Calculated properties

bare W(110) slab, surface W atom (bonded to 10 W, and to Hf of the adsorbate; level with the adsorbate-free surface's top heavy atom) beside the adsorbed product of the step Hf(NMe2)4 → Hf(NMe2)3* + NMe2*, coverage 0.88 per nm² by r2SCAN+rVV10 (remark: the product may have lower forms) → minimum W–W bond length 2.69 angstrom, largest bond length d(W–W) 3.23 angstrom, length of the W-Hf bond to the adsorbed species 2.82 angstrom